Within r²SCAN+rVV10, the band of the umbrella of CH3 bonded to O (mixed with the antisymmetric deformation of CH3 bonded to O; 3 modes per cell) at the reacting site after the step O-H* + Si(nPr)(OMe)3 → O-Si(nPr)(OMe)2* + MeOH on SiO2(101) (α-cristobalite, 4.9 single silanols/nm²) (1.6 nm² cell) (remark: not checked against measurements; the product may have lower forms) is found to have an infrared intensity (per cell, field normal to the surface) of 1.0 km/mol.

Within r²SCAN+rVV10//rev-vdW-DF2, the CH2CCC adsorbate on Ru(10-15) (remark: the same calculation in rev-vdW-DF2 missed its lab check) is found to have a formation energy (against CH4(g) and H2(g)) of 4.32 eV.

A C atom (bonded to H and 2 C, and to Mo of the surface; C-C 1.43 to 1.46 Å, C-surface Mo 2.21 Å; one of 2 alike) of intact adsorbed benzaldehyde on bare Mo(110) (coverage 0.89 per nm²) was studied in r²SCAN ΔSCF on r²SCAN+rVV10 geometries (remark: not checked against measurements), where its core-level C 1s binding-energy shift (relative to C bonded to H and 2 C in gaseous benzaldehyde, 1.38 and 1.39 Å from its heavy neighbours, after adding the adsorbate-free surface's work function) equals -2.10 eV, its initial-state part of the C 1s shift (relative to C bonded to H and 2 C in gaseous benzaldehyde, 1.38 and 1.39 Å from its heavy neighbours, after adding the adsorbate-free surface's work function) equals 0.75 eV and its final-state (screening) part of the C 1s shift (relative to C bonded to H and 2 C in gaseous benzaldehyde, 1.38 and 1.39 Å from its heavy neighbours, after adding the adsorbate-free surface's work function) equals -2.85 eV.

An O atom (bonded to 1 In, 1 Ga and 1 Zn; 2.98 Å from the defect) at interstitial H (charge -1; as H on metal; nearest metals Ga at 1.6 Å, Zn at 2.1 Å, Ga at 3.2 Å, Zn at 3.4 Å and In at 3.7 Å) in low-density amorphous InGaZnO4 (4.75 g/cm³) was studied in r2SCAN (remark: such values missed their lab check; a learned potential made the glass; usually not the lowest form at this charge), where its quadrupole coupling C_Q of ¹⁷O equals 3.71 MHz and its field-gradient asymmetry η equals 0.76.

Within CCSD(T)//ωB97X-D3(BJ), the Al(NH2) + F⁻ channel of DEA to gaseous AlF(NH2) (remark: not checked against measurements) is found to have a thermochemical threshold energy at 0 K of 1.58 eV.

The reaction O-H* + Ru(EtCp)2 → O-Ru(EtCp)* + EtCpH (Ru(EtCp)2 = bis(ethylcyclopentadienyl)ruthenium) at a full inhibitor layer of acetylacetone (enol) (bound by Hacac + OH* → C5H7O2* + H2O; 3.3 per nm²) on OH-terminated amorphous HfO2 (6.7 OH nm⁻²) (1.19 nm² cell) was studied in r²SCAN+rVV10 (remark: not checked against measurements; a higher saddle may lie on the way; a surface atom is drawn up, over an unknown barrier; an unconfirmed saddle; crowded by its periodic images; one patch of a glass that a learned potential made), where its activation barrier (from the adsorbed state) equals 4.51 eV.

gaseous OsCl⁻ (quintet, anion of: osmium monochloride) was studied in ωB97M-V//ωB97X-D3(BJ) (remark: the triplet is spin-contaminated, so the true gap may differ much), where its electronic energy of the triplet relative to the quintet equals 0.62 eV.

The initial uptake of bis(ethylcyclopentadienyl)ruthenium after the inhibitor 3-hexyne (100 Pa; a full layer wherever it stays) on bare Ru(0001) versus β-Si3N4(0001) with 6.0 OH and 6.0 NH per nm² (precursor at 10 Pa) was studied in transition-state theory on r²SCAN+rVV10 (no better than guessing on published processes) (remark: this method missed its lab check on sticking probabilities; first steps on ideal surfaces, not a film's selectivity; the slab has a lower form; this approach missed its lab check on selectivity; uptake on Ru(0001) is rough), where its log10 of the uptake rate on Ru(0001) over that on hydroxylated Si3N4 (150 °C) equals 6.5, its log10 of the uptake rate on Ru(0001) over that on hydroxylated Si3N4 (250 °C) equals 3.9 and its log10 of the uptake rate on Ru(0001) over that on hydroxylated Si3N4 (350 °C) equals 2.2.

dissociation of adsorbed cyclo[C(CH2CH3)(SiCl3)CHCHCHCH] into cyclo[C(CH2CH3)(SiCl2)CHCHCHCH]* and Cl* on Ni/Si-terminated NiSi(111) was studied in rev-vdW-DF2 (remark: not checked against measurements), where its reaction energy (each species adsorbed separately) equals -1.24 eV.

Carbon substituting for zirconium (C_Zr) in ordered Hf0.5Zr0.5O2 (space group No. 2) (an ordered alloy) was studied in DD-RSH-CAM, where its transition level above valence band (0/-2) equals 5.48 eV and its transition level below conduction band (0/-2) equals 1.03 eV.

gaseous HfF4 (10 Pa in 100 Pa of N2) was studied in CCSD(T)//PBE0-D3(BJ) (remark: not checked against measurements), where its log10 of the equilibrium fraction of formula units that are monomers (100 °C) equals -1.7, its log10 of the equilibrium fraction of formula units that are monomers (200 °C) equals -0.2, its log10 of the equilibrium fraction of formula units that are monomers (300 °C) equals 0.0 and its log10 of the equilibrium fraction of formula units that are monomers (400 °C) equals 0.0.

Within scalar-relativistic PBE0, a pair of neutral B and Tc atoms in vacuum (lowest electronic state found, relative to the separate atoms) (remark: not checked against measurements) is found to have an interaction energy (1.5 Å apart) of -2.917 eV.